Simulation summary

r²SCAN run on AlScO3 (P21/m) finished: mean Al-site bond distance (CN = 7) = 2.111 Å